- YLuN2 in P-3m1, at 16 GPa: HSE theoretical smallest direct gap 1.314 eV, median energy of the optical transitions 4.517 eV
- ilmenite CdSnO3 in R-3: HSE theoretical smallest direct gap 2.879 eV [experiment: band gap = 3.07 eV (ilmenite)]
- C10H4Cl2N2S in P-1, at 3 GPa: B1WC theoretical smallest direct gap 2.167 eV
- Al2TiO5 in Pnnm: vdW-DF-C09 theoretical smallest direct gap 3.734 eV